Computed values

We ran PBEsol on a chlorine substitutional on carbon (Cl_C) in 4H-SiC (4H polytype, hexagonal (h) C site, charge +3) (remark: from a small supercell, whose images affect the defect strongly) and found that its separation between the chlorine atom and each of its 3 nearest silicon atoms is 2.26 Å, its longitudinal force constant ΦL(Cl–Si) for the 3 Si atoms nearest to Cl is 3.3 eV/Å², its d(Cl–Si) for the 4th nearest Si atom is 2.30 Å and its bond-stretching force constant k between Cl and its 4th closest Si atom is 2.7 eV/Å².